Computed values

We ran r2SCAN on a Ga atom (neighbours O at 1.82, 1.85, 1.86 and 1.86 Å; nearest metal Ga at 2.94 Å; 3.04 Å from the defect) at interstitial H (charge +1; as a hydroxyl; nearest metals Zn at 2.4 Å, Zn at 2.5 Å, Ga at 2.6 Å, Zn at 2.7 Å and Ga at 3.0 Å) in a-GaZnO (Ga:Zn = 2:1) (remark: such values missed their lab check; a learned potential made the glass; includes a lasting rearrangement of the glass; the sign means little, as η is near 1) and found that its quadrupole interaction constant C_Q of the ⁷¹Ga nucleus is -12.3 MHz and its asymmetry ηQ of the quadrupole coupling tensor is 0.97.
We ran LAK on r2SCAN geometries on a Ga atom (bonded to 4 O; 3.41 Å from the defect) at interstitial H (charge -1; as a hydroxyl; nearest metals Zn at 2.5 Å, Zn at 2.6 Å, In at 2.7 Å, In at 2.8 Å and In at 3.1 Å) in a-InGaZnO (In:Ga:Zn = 1:3:6) (remark: such values missed their lab check; a learned potential made the glass; metals trap two of the electrons, and in HSE06 such forms are almost never as stable as charge +1) and found that its quadrupole interaction constant C_Q of the ⁷¹Ga nucleus is -22.2 MHz.
When a Ga atom (bonded to 4 O; 3.95 Å from the defect) at an O vacancy (charge +2; the missing O was bonded to 3 Ga; nearest metals Ga at 2.0 Å, Ga at 2.0 Å, Ga at 2.3 Å, Ga at 2.8 Å and Ga at 3.0 Å) in a-InGaO (In:Ga = 1:5) is calculated with r2SCAN (remark: such values missed their lab check; a learned potential made the glass), the quadrupole interaction constant C_Q of the ⁷¹Ga nucleus is 15.7 MHz and the asymmetry ηQ of the quadrupole coupling tensor is 0.50.
When a Ga atom (bonded to 5 O; 3.68 Å from the defect) at an O vacancy (charge 0; the missing O was bonded to 2 In and 1 Ga; nearest metals In at 1.5 Å, In at 1.8 Å, Ga at 2.2 Å, In at 3.6 Å and Ga at 3.7 Å) in a-InGaZnO (In:Ga:Zn = 3:2:1) is calculated with LAK on r2SCAN geometries (remark: such values missed their lab check; a learned potential made the glass; the structure isn't a minimum in HSE06), the quadrupole interaction constant C_Q of the ⁷¹Ga nucleus is 17.8 MHz.
When a Ga atom (bonded to 4 O; 3.30 Å from the defect) at interstitial H (charge -1; as H on metal; nearest metals Zn at 1.7 Å, Zn at 1.8 Å, Zn at 1.9 Å, Zn at 2.6 Å and Zn at 3.3 Å) in a-GaZnO (Ga:Zn = 1:2) is calculated with HSE06 on r2SCAN geometries (remark: such values missed their lab check; a learned potential made the glass; usually not the lowest form at this charge), the quadrupole interaction constant C_Q of the ⁷¹Ga nucleus is -17.6 MHz.
We ran r2SCAN with semicore states on a Ga atom (bonded to 4 O at 1.81 to 1.89 Å) in amorphous In-Ga-Zn oxide (In:Ga:Zn = 2:3:1) (defect-free, quenched sample 6) (remark: such values missed their lab check; a learned potential made the glass) and found that its quadrupole interaction constant C_Q of the ⁷¹Ga nucleus is -24.4 MHz.
When a Ga atom (bonded to 4 O; 3.45 Å from the defect) at an O vacancy holding one H (charge -1; as H on metal; the missing O was bonded to 3 Ga; nearest metals Ga at 1.7 Å, Ga at 1.7 Å, Ga at 2.0 Å, Ga at 3.3 Å and Ga at 3.3 Å) in amorphous Ga2O3 is calculated with HSE06 on r2SCAN geometries (remark: such values missed their lab check; a learned potential made the glass; metals trap two of the electrons), the quadrupole interaction constant C_Q of the ⁷¹Ga nucleus is 10.1 MHz.
We ran r2SCAN with semicore states on a Ga atom (bonded to 5 O at 1.88 to 2.02 Å) in a-InGaO (In:Ga = 2:1) (defect-free, quenched sample 7) (remark: such values missed their lab check; a learned potential made the glass) and found that its quadrupole interaction constant C_Q of the ⁷¹Ga nucleus is 16.4 MHz.
When a Ga atom (bonded to 4 O at 1.81 to 1.85 Å) in a-InGaO (In:Ga = 3:1) (defect-free, quenched sample 5) is calculated with LAK on r2SCAN geometries (remark: such values missed their lab check; a learned potential made the glass; the sign means little, as η is near 1), the quadrupole interaction constant C_Q of the ⁷¹Ga nucleus is -12.9 MHz.
When a Ga atom (bonded to 4 O at 1.84 to 1.87 Å) in a-InGaZnO (In:Ga:Zn = 1:4:1) (defect-free, quenched sample 3) is calculated with LAK on r2SCAN geometries (remark: such values missed their lab check; a learned potential made the glass), the quadrupole interaction constant C_Q of the ⁷¹Ga nucleus is -19.7 MHz.
We ran LAK on r2SCAN geometries on a Ga atom (bonded to 4 O at 1.80 to 1.88 Å) in amorphous In-Ga oxide (In:Ga = 1:1) (defect-free, quenched sample 5) (remark: such values missed their lab check; a learned potential made the glass) and found that its quadrupole interaction constant C_Q of the ⁷¹Ga nucleus is 12.8 MHz.
When a Ga atom (bonded to 4 O; 3.29 Å from the defect) at an O vacancy (charge 0; the missing O was bonded to 2 In and 2 Ga; nearest metals In at 1.8 Å, Ga at 2.1 Å, Ga at 2.1 Å, In at 2.6 Å and Ga at 3.3 Å) in a-InGaO (In:Ga = 1:2) is calculated with LAK on r2SCAN geometries (remark: such values missed their lab check; a learned potential made the glass), the quadrupole interaction constant C_Q of the ⁷¹Ga nucleus is 13.2 MHz.
When a Ga atom (bonded to 5 O; 3.03 Å from the defect) at interstitial H (charge -1; as a hydroxyl; nearest metals Zn at 2.6 Å, Zn at 2.7 Å, In at 2.7 Å, Ga at 3.0 Å and Zn at 3.2 Å) in a-InGaZnO (In:Ga:Zn = 2:1:2) is calculated with r2SCAN (remark: such values missed their lab check; a learned potential made the glass; it may ionize in a larger cell; metals trap two of the electrons, and in HSE06 such forms are almost never as stable as charge +1; includes a lasting rearrangement of the glass), the quadrupole interaction constant C_Q of the ⁷¹Ga nucleus is -12.2 MHz and the asymmetry ηQ of the quadrupole coupling tensor is 0.62.
We ran r2SCAN on a Ga atom (with a share of the trapped electrons; neighbours O at 1.86, 1.90 and 1.91 Å; nearest metal Ga at 2.61 Å; 3.68 Å from the defect) at interstitial H (charge -1; as a hydroxyl; nearest metals Ga at 2.4 Å, Ga at 2.6 Å, Zn at 2.7 Å, Ga at 3.0 Å and Ga at 3.2 Å) in amorphous Ga-Zn oxide (Ga:Zn = 5:1) (remark: such values missed their lab check; a learned potential made the glass; metals trap two of the electrons; includes a lasting rearrangement of the glass) and found that its quadrupole interaction constant C_Q of the ⁷¹Ga nucleus is -24.1 MHz and its asymmetry ηQ of the quadrupole coupling tensor is 0.38.
When a Ga atom (bonded to 5 O; to 6 O without the defect; 2.34 Å from the defect) at an O vacancy holding one H (charge -1; as H on metal; the missing O was bonded to 2 In, 1 Ga and 1 Zn; nearest metals In at 1.8 Å, Zn at 1.9 Å, Ga at 2.3 Å, In at 2.6 Å and Zn at 3.0 Å) in amorphous InGaZnO4 is calculated with HSE06 on r2SCAN geometries (remark: such values missed their lab check; a learned potential made the glass; it may ionize in a larger cell; metals trap two of the electrons, and in HSE06 such forms are almost never as stable as charge +1), the quadrupole interaction constant C_Q of the ⁷¹Ga nucleus is 23.1 MHz.
When a Ga atom (neighbours O at 1.78, 1.80 and 1.81 Å; nearest metal Zn at 2.87 Å; 1.88 Å from the defect) at an O vacancy (charge +2; the missing O was bonded to 2 Ga and 1 Zn; nearest metals Ga at 1.9 Å, Zn at 2.2 Å, Zn at 3.3 Å, Zn at 3.5 Å and Zn at 3.5 Å) in a-GaZnO (Ga:Zn = 1:5) is calculated with HSE06 on r2SCAN geometries (remark: such values missed their lab check; a learned potential made the glass; includes a lasting rearrangement of the glass), the quadrupole interaction constant C_Q of the ⁷¹Ga nucleus is 63.4 MHz and the asymmetry ηQ of the quadrupole coupling tensor is 0.14.
We ran HSE06 on r2SCAN geometries on a Ga atom (bonded to 4 O; to 5 O without the defect; 2.11 Å from the defect) at an O vacancy (charge +2; the missing O was bonded to 2 In and 1 Ga; nearest metals Ga at 2.1 Å, In at 2.2 Å, In at 2.3 Å, In at 3.2 Å and Zn at 3.3 Å) in a-InGaZnO (In:Ga:Zn = 3:1:1) (remark: such values missed their lab check; a learned potential made the glass; includes a lasting rearrangement of the glass; the sign means little, as η is near 1) and found that its quadrupole interaction constant C_Q of the ⁷¹Ga nucleus is -8.3 MHz.
We ran HSE06 on r2SCAN geometries on a Ga atom (bonded to 4 O; 3.85 Å from the defect) (the lower in coupling of 2 such) at an O vacancy holding two H (charge +2; as one H on metal and a hydroxyl; the missing O was bonded to 2 Ga and 1 Zn; nearest metals Zn at 1.7 Å, Ga at 1.8 Å, Ga at 3.0 Å, Ga at 3.1 Å and Ga at 3.6 Å) in a-GaZnO (Ga:Zn = 1:1) (remark: such values missed their lab check; a learned potential made the glass; includes a lasting rearrangement of the glass; the sign means little, as η is near 1) and found that its quadrupole interaction constant C_Q of the ⁷¹Ga nucleus is 8.7 MHz.
When a Ga atom (bonded to 4 O; 3.65 Å from the defect) at interstitial H (charge -1; as H on metal; nearest metals Zn at 1.6 Å, Zn at 1.7 Å, In at 3.1 Å, In at 3.4 Å and Zn at 3.4 Å) in amorphous In-Ga-Zn oxide (In:Ga:Zn = 5:1:6) is calculated with LAK on r2SCAN geometries (remark: such values missed their lab check; a learned potential made the glass; usually not the lowest form at this charge; includes a lasting rearrangement of the glass), the quadrupole interaction constant C_Q of the ⁷¹Ga nucleus is -9.3 MHz.
When a Ga atom (bonded to 5 O; 3.88 Å from the defect) at an O vacancy (charge 0; the missing O was bonded to 1 In and 2 Zn; nearest metals Zn at 1.6 Å, In at 1.6 Å, Zn at 1.9 Å, Ga at 3.4 Å and Ga at 3.6 Å) in a-InGaZnO (In:Ga:Zn = 1:2:1) is calculated with HSE06 on r2SCAN geometries (remark: such values missed their lab check; a learned potential made the glass; the sign means little, as η is near 1), the quadrupole interaction constant C_Q of the ⁷¹Ga nucleus is 9.2 MHz.